When Os2O3F7 in P21/c is calculated with r2SCAN+rVV10, the cohesive energy per atom with spin-orbit coupling (SOC) is 4.28 eV per atom.
When BiPt2O4 in No. 88 is calculated with r²SCAN, the reflectivity (450 nm) is 21 %, the reflectivity (550 nm) is 19 %, the reflectivity (633 nm) is 21 % and the reflectivity (650 nm) is 20 %.
When tantalum dioxide in No. 14 is calculated with r²SCAN, the ΔE(VB1–VB2) is 0.38 eV.
When Cs4Pm3HoS8 in No. 166 is calculated with r2SCAN+rVV10, the ΔE(VB1–VB2) is 0.00 eV.
We ran r²SCAN on Ga4O3(BO3)2 in No. 12 and found that its electron effective mass along b is 0.38 m0, its effective electron mass at 16° to the a* axis is 0.46 m0 and its conduction-band effective mass at 16° from the c axis is 0.48 m0.
We ran r2SCAN+rVV10 on Rb2ReI2Br4 in No. 87 and found that its n(Rb 4p) per atom summed over filled states is 6.0, its Rb 4p-band center vs. VBM (occupied states) is -10.01 eV, its n(Re 5d) per atom summed over filled states is 5.2, its Re 5d-band center vs. VBM (occupied states) is -2.69 eV, its n(I 5p) per atom summed over filled states is 5.4 and its I 5p-band center vs. VBM (occupied states) is -1.62 eV.
When NpCCl in No. 12 is calculated with r2SCAN+rVV10, the C–C nearest-neighbor distance is 1.36 angstrom, the first-neighbor distance r(Np–C) is 2.31 angstrom and the first-neighbor distance r(Np–Cl) is 2.83 angstrom.
We ran r2SCAN+rVV10 shifted to the HSE06 gap on Cd2GeCl6 in No. 162 and found that its direct absorption onset at α = 1 μm⁻¹ is 4.47 eV, its calculated E_onset − Eg is 0.47 eV, its direct absorption onset at α = 10 μm⁻¹ is 4.87 eV, its optical absorption coefficient for vertical transitions at a wavelength of 589 nm is 0.00 per μm and its photovoltaic efficiency limit of a 0.5 μm film from direct optical transitions is 0.0 %.
We ran r²SCAN on K2ZnCr2O8·2H2O in No. 15 and found that its Vzz(K) is -1.68 ×10²¹ V/m², its quadrupole asymmetry parameter for potassium is 0.82, its K quadrupolar coupling constant CQ (absolute value) is 2.45 MHz, its highest zero-field quadrupole resonance frequency of the K nuclei is 1.35 MHz, its Vzz(Zn) is -0.94 ×10²¹ V/m² and its quadrupole asymmetry parameter for zinc is 0.59.
When TlHIBr in R3m is calculated with r2SCAN+rVV10, the I 5p-band center vs. VBM (occupied states) is -0.89 eV, the n(Br 4p) per atom summed over filled states is 5.2 and the Br 4p-band center vs. VBM (occupied states) is -2.38 eV.
When FeAs4 in No. 12 is calculated with r²SCAN, the formation enthalpy is -0.07 eV per atom.
We ran r2SCAN+rVV10 shifted to the HSE06 gap on C8H15N3O2S in No. 2 and found that its direct absorption onset at α = 1 μm⁻¹ is 4.19 eV, its calculated E_onset − Eg is 0.03 eV, its direct absorption onset at α = 10 μm⁻¹ is 4.29 eV, its optical absorption coefficient for vertical transitions at a wavelength of 589 nm is 0.00 per μm and its photovoltaic efficiency limit of a 0.5 μm film from direct optical transitions is 0.0 %.
When Sr2PuVO6 in No. 14 is calculated with r2SCAN+U, the n(Pu 6d) per atom summed over filled states is 1.5, the Pu 6d-band center vs. VBM (occupied states) is -4.04 eV, the n(Pu 5f) per atom summed over filled states is 4.9, the Pu 5f-band center vs. VBM (occupied states) is -1.56 eV, the n(V 3d) per atom summed over filled states is 2.9 and the V 3d-band center vs. VBM (occupied states) is -3.46 eV.
When K3Mg2AsO6 in No. 12 is calculated with r²SCAN, the formation enthalpy is -2.03 eV per atom.
When FeNi3 in No. 44 is calculated with r²SCAN, the interband ε2 at 3 eV is 15 and the interband ε2 at 5 eV is 5.2.
We ran r²SCAN on Ba2Pt4In3Sn in P-4m2 and found that its CIE L* is 83, its a* is -4, its CIELAB b* (+ yellow, − blue) is 18 and its chroma (C*ab) is 18.